Calculated properties

| Formula | Space group | Case | Theory | E_vac − EF [eV] |
|---|---|---|---|---|
| CuYP | P6̄m2 | (112̄0) surface, 9.7 Å thin film | HSE | 3.56 |